DFT-PBEsol gives Pb2ZnH6 [I4/mmm] (remark: doubtful) an average of the 2 shortest interatomic distances from the Zn site of 1.779 angstrom.